Computed values

At the revTPSS level, ZrMnRh$_2$ intermetallic (P4/mmm, no. 123) (remark: doubtful: it includes the strain energy of another functional's geometry) shows an energy of formation of -0.6 eV per atom.
At the r²SCAN+rVV10 level, ordered W$_{0.5}$Mo$_{0.5}$Se$_{0.5}$Te$_{1.5}$ (P$\bar{6}$m2, no. 187) shows an energy of formation of -0.3 eV per atom.
At the GGA-PBEsol level, FeNiSb (P-62m) (remark: not the ground state) shows an energy of formation of 0.1 eV per atom.
At the SCAN level, ordered In$_{0.75}$Al$_{0.25}$As (Pm, no. 6) (ordering with P1 symmetry, 42% of pairs unlike) (remark: doubtful: it includes the strain energy of another functional's geometry) shows an energy of formation of -0.4 eV per atom.
According to PET-OMat-S (machine-learned potential), ordered Lu$_2$In$_{0.5}$Ga$_{0.5}$N (P$\bar{6}$m2, no. 187) has an energy of formation of -1.1 eV per atom.
At the r²SCAN level, Ni$_2$PtSi (nickel platinum silicide) (Pmma, no. 51) (remark: doubtful: the cell's symmetry or starting geometry may have kept it from a lower structure) shows an energy of formation of -0.4 eV per atom.
According to AM05, Co$_5$PtCu intermetallic (I4mm, no. 107) (remark: doubtful: it includes the strain energy of another functional's geometry) has an energy of formation of 0.1 eV per atom.
According to LDA, ordered SnW$_{0.5}$Mo$_{0.5}$S$_4$ (P3m1, no. 156) (remark: doubtful: it includes the strain energy of another functional's geometry) has an energy of formation of -0.7 eV per atom.
According to AM05, Fe$_2$S$_3$N (C2/m, no. 12) (ordering with C2/m symmetry, 50% of pairs unlike) (remark: doubtful: it includes the strain energy of another functional's geometry) has an energy of formation of -0.3 eV per atom.
According to LDA, Pb2Sn2SeS3 (I4/mmm) (remark: doubtful: it includes the strain energy of another functional's geometry) has an energy of formation of -0.5 eV per atom.
At the HSE level, Fe$_2$CoNi$_4$ intermetallic (Imm2, no. 44) (remark: doubtful: it includes the strain energy of another functional's geometry) shows an energy of formation of -0.1 eV per atom.
At the PET-OMAD-S (machine-learned potential) level, Y2SnTe4 (P-1) (P-1 order) shows an energy of formation of -1.1 eV per atom.
According to PET-OMat-S (machine-learned potential), Mg$_4$Bi$_2$N (magnesium bismuth nitride) (I4/mmm, no. 139) has an energy of formation of -0.4 eV per atom.
According to SevenNet-l3i5 (machine-learned potential), ordered In$_{0.25}$Al$_{0.5}$Ga$_{0.25}$Sb$_{0.75}$As$_{0.25}$ (Pm, no. 6) has an energy of formation of -0.2 eV per atom.
Experimentally, LiNbO3 (R3c) has a formation enthalpy of -1338 kJ/mol. According to GGA-PBEsol, paraelectric LiNbO$_3$ has an energy of formation of -2.6 eV per atom.
At the BEEF-vdW level, Te$_3$Bi$_4$ (R$\bar{3}$m, no. 166) (remark: doubtful: it includes the strain energy of another functional's geometry) shows an energy of formation of -0.2 eV per atom.